Simulation summary

With DFT (r2SCAN), we obtain for AuAg$_3$S$_2$ (I4$_1$32, cubic) a F$_{vib}$ including zero-point energy at 50 K of 20 meV/atom, a F$_{vib}$ including zero-point energy at 100 K of 12 meV/atom, a F$_{vib}$ including zero-point energy at 200 K of -19 meV/atom, a F$_{vib}$ including zero-point energy at 298 K of -61 meV/atom, a F$_{vib}$ including zero-point energy at 600 K of -234 meV/atom and a F$_{vib}$ including zero-point energy at 1000 K of -523 meV/atom.
Calculations on electrons in Zn$_2$Si$_2$SbAs$_3$ (C2, monoclinic) with HSE06 + spin-orbit coupling yield a maximum S²σ/τ at room temperature for abs(S) ≥ 100 μV/K of 2.9 ×10¹⁰ W/(m K² s) and a maximum S²σ/τ at 600 K for abs(S) ≥ 100 μV/K of 44 ×10¹⁰ W/(m K² s).
With PBEsol + spin-orbit coupling, we obtain for SrMg2Pt (Cmcm) a ħΩ_p of 3.7 eV, an RMS Fermi speed of 0.50 ×10⁶ m/s, an electronic density of states N(E$_F$) for both spin directions of 0.52 per eV per atom, a λ$_e$-ph of 0.25, an electron–phonon transport coupling constant λ$_{tr}$ of 0.25 and a phonon energy ħω where cumulative λ$_{tr}$(ω) reaches λ$_{tr}$/2 of 11 meV.
Calculations on electrons in CdAg$_2$SiTe$_2$Se$_2$ (C2, monoclinic) with r2SCAN + spin-orbit coupling (remark: The undoped crystal's own electrons and holes change the coefficient by 10 μV/K or more up to 10¹⁸ per cm³ at 900 K, and the second set's often at heavier doping and lower temperature too. Those values hang on the gap, and on giving electrons and holes the same relaxation time. r2SCAN usually makes a gap too narrow. HSE06 gives these bands a gap of 1.18 eV) yield a thermoelectric power at 600 K and a carrier density of 1e+18 cm⁻³ of -317 uV/K, a thermoelectric power at 600 K and a carrier density of 1e+19 cm⁻³ of -144 uV/K and a thermoelectric power at 600 K and a carrier density of 1e+20 cm⁻³ of -68 uV/K.
Calculations on Cr$_5$GaSe$_8$ (F$\bar{4}$3m, cubic) (T = 600 K) with DFT (r2SCAN) (remark: metallic, and in good metals electrons carry most of the heat; the lattice part leaves out scattering by electrons, so may be too high) yield a lattice heat conductivity of 4.2 W/(m K), a phonon thermal conductivity of the isotopically pure crystal of 4.3 W/(m K), a phonon thermal conductivity for a grain size of 100 nm of 2.6 W/(m K), a lattice component of thermal diffusivity of 2.2 mm²/s, a constant-volume volumetric heat capacity ρc_v of 1.91 MJ/(m³ K) and a specific-heat-weighted anharmonic phonon linewidth in percent of frequency of 1.6.
With DFT (r2SCAN), we obtain for barium titanium germanate (P4bm, tetragonal) a highest polar LO phonon frequency of 935 cm-1.
Calculations on BaAl2GeS6 (P1) (at 300 K) with DFT (r2SCAN) yield a cutoff frequency for 50% of the phonon heat transport in 100 nm grains of 50 cm-1 and a cutoff frequency for 90% of the phonon heat transport in 100 nm grains of 228 cm-1.
Calculations on T′-phase praseodymium cuprate with hybrid DFT (HSE06) yield a high-frequency dielectric constant of 4.75, a n of 2.18, a linear birefringence of 0.268, an electronic zero-frequency reflectivity R(0) of 0.137 and an electronic polarizability of 13.0 Å³ per formula unit.